NaPVO4 (I-4) (on the lattice of NaBVO4) was studied in DFT (LDA), where its near-Fermi-level density of states (DOS, window half-width ≈ 0.2 eV) equals 0.564 states/eV per atom, its spin polarisation in the vicinity of the Fermi level equals 100 % and its maximum spin magnetic moment on a single atom equals 2.490 μ_B.

beta-WB (Cmcm) (+0.5% uniaxial strain along [001]) was studied in r2SCAN+SOC, where its near-Fermi-level density of states (DOS, window half-width ≈ 0.2 eV) equals 0.379 states/eV per atom, its mean Fermi velocity ⟨v<sub>F</sub>⟩ equals 6.686 10⁵ m/s, its strain energy per atom equals 0.308 meV/atom and its longitudinal stress in uniaxial tension (+) or compression (−) equals 2.060 GPa.

V<sub>2</sub>B<sub>3</sub> (Cmcm) was studied in DFT-PBEsol, where its near-Fermi-level density of states (DOS, window half-width ≈ 0.2 eV) equals 0.386 states/eV per atom.

Within LAK, MnP-type PdSi (Pnma) (-1.2% biaxial strain in the (100) plane) is found to have a near-Fermi-level density of states (DOS, window half-width ≈ 0.2 eV) of 0.267 states/eV per atom.

Within DFT-PBEsol, orthorhombic NiGe (Pnma) (+1% uniaxial strain along [001]) is found to have a near-Fermi-level density of states (DOS, window half-width ≈ 0.2 eV) of 0.312 states/eV per atom, a strain energy per atom of 0.481 meV/atom and a longitudinal stress in uniaxial tension (+) or compression (−) of 1.126 GPa.

Within DFT-PBEsol, hexagonal VB<sub>2</sub> (+3% uniaxial strain along [0001], other dimensions held) is found to have a near-Fermi-level density of states (DOS, window half-width ≈ 0.2 eV) of 0.438 states/eV per atom, a mean Fermi velocity ⟨v<sub>F</sub>⟩ of 4.650 10⁵ m/s, a strain energy per atom of 10.22 meV/atom and a longitudinal stress in uniaxial tension (+) or compression (−) of 14.17 GPa.

Within DFT-r2SCAN, GeSiC (P-3m1) is found to have a near-Fermi-level density of states (DOS, window half-width ≈ 0.2 eV) of 0.085 states/eV per atom.

Within DFT-PBEsol, GeSb<sub>3</sub> (R-3m) is found to have a near-Fermi-level density of states (DOS, window half-width ≈ 0.2 eV) of 0.435 states/eV per atom.

Within DFT (LDA), L21 FeCo<sub>2</sub>Ga (+1.5% uniaxial strain along [111]) is found to have a near-Fermi-level density of states (DOS, window half-width ≈ 0.2 eV) of 0.360 states/eV per atom, a mean Fermi velocity ⟨v<sub>F</sub>⟩ of 5.008 10⁵ m/s, a spin polarisation in the vicinity of the Fermi level of 28.32 % and a maximum spin magnetic moment on a single atom of 2.666 μ_B.

In<sub>3</sub>NAsSb (P3m1) (+1% uniaxial strain along [1-100]) was studied in MS2, where its near-Fermi-level density of states (DOS, window half-width ≈ 0.2 eV) equals 0.165 states/eV per atom.

PbO<sub>2</sub> (C2/m) (+3% uniaxial strain along [010]) was studied in WC, where its near-Fermi-level density of states (DOS, window half-width ≈ 0.2 eV) equals 0.194 states/eV per atom.

Ba3Sr (P4/mmm) was studied in DFT-HSE06 (remark: doubtful: the average over energy may be far from the value at the Fermi level itself, and can even change the other way), where its near-Fermi-level density of states (DOS, window half-width ≈ 0.2 eV) equals 1.113 states/eV per atom.

Within r2SCAN+rVV10, Mn<sub>2</sub>Ge (P6<sub>3</sub>/mmc) (+3% shear strain between [0001] and [11-20]) is found to have a near-Fermi-level density of states (DOS, window half-width ≈ 0.2 eV) of 0.467 states/eV per atom, a spin polarisation in the vicinity of the Fermi level of -13.97 %, a maximum spin magnetic moment on a single atom of 3.419 μ_B, a strain energy per atom of 2.240 meV/atom and a τ<sub>shear</sub> of 1.758 GPa.

Within DFT-PBEsol, Ag<sub>2</sub>HgPbSTe<sub>3</sub> (Cm) is found to have a near-Fermi-level density of states (DOS, window half-width ≈ 0.2 eV) of 0.307 states/eV per atom, an isotropic shear modulus μ (Hill approximation) of 10.65 GPa, a polycrystalline Young's modulus (Hill) of 29.63 GPa, a Poisson's ratio (Hill) of 0.391, a polycrystalline P-wave velocity of 2.934 km/s and a speed of sound (shear waves, polycrystal) of 1.240 km/s.

ordered PtS<sub>1.5</sub>Te<sub>0.5</sub> (P3m1) (+3% biaxial strain in the (0001) plane, other dimensions held) was studied in HSE06+D3(BJ) (remark: doubtful: it relaxed to a cell whose proportions differ from the given one's by over 8%), where its near-Fermi-level density of states (DOS, window half-width ≈ 0.2 eV) equals 0.122 states/eV per atom, its strain energy per atom equals 29.43 meV/atom and its half-trace of the in-plane stress tensor (compression negative) equals 8.128 GPa.

Ru2TaNbN4 (P3m1) (on the lattice of Ti2TaNbN4) was studied in optB88-vdW, where its near-Fermi-level density of states (DOS, window half-width ≈ 0.2 eV) equals 0.517 states/eV per atom.